Crystal & System & Theory & Remark & Result \\
\hline
vacant oxygen site near the boundary between the Al2O3 overlayer and gallium-terminated GaAs(001) & 0.1 Å into the amorphous Al2O3 from interface 1, the upper cation-terminated (001) face of GaAs against Al2O3 & TASK & one site in one model; a metastable level in HSE06; includes a wider rearrangement of the stack; a lower structure may be missing; the same calculation in HSE06 missed its lab check & transition level above valence band of GaAs (+2/+1) 1.05 eV \\
an As vacancy near the interface of HfO2 on Ga-terminated GaAs(001) & 4.7 Å into the GaAs from interface 1, the upper cation-terminated (001) face of GaAs against HfO2, at a site bonded to 4 Ga & HISS & one site in one model; a metastable level in HSE06; the same calculation in HSE06 missed its lab check & transition level above valence band of GaAs (+3/+2) 0.15 eV; transition level above valence band of GaAs (+1/0) 0.96 eV \\
missing arsenic atom near the interface of Al0.25Ga0.75As coherently grown on GaAs(001) & in the Al0.25Ga0.75As, 7.8 Å away from interface 2, site bonded to 1 aluminum and 3 gallium atoms & DFT-r2SCAN & one site in one model; the same calculation in HSE06 missed its lab check & transition level above valence band of GaAs (+1/-1) 0.40 eV \\
interstitial H atom near the interface of In0.5Ga0.5P strained in-plane to GaAs(001) & site 7.1 Å into the GaAs layer from interface 1, +1 charge state bonded to 1 As + 1 Ga, -1 charge state bonded to 1 Ga & DFT-HSE06 & one site in one model; this method missed its lab check & transition level above valence band of GaAs (+1/-1) 0.81 eV; transition level below conduction band of GaAs (+1/-1) 0.44 eV; transition level above valence band of In0.5Ga0.5P (+1/-1) 1.16 eV; transition level below conduction band of In0.5Ga0.5P (+1/-1) 0.60 eV \\